Simulation summary

| Compound | Space group | System | Functional | Theoretical bandgap energy [eV] | measured |
|---|---|---|---|---|---|
| Cd5Se2Te3 | Cm | (010) surface, 9.1 Å film | HSE06 | 2.13 | bulk CdSe0.4Te0.6 (alloy): band gap 1.32 eV (minimum of gap versus composition) |